First-principles data

Sr$_3$GeO (Pnma), uniaxially strained by +1.2% along [010] | HSE06 hybrid DFT (remark: doubtful: the k-mesh, or the interpolation on it, may be too coarse) | theoretical band gap 0.81 eV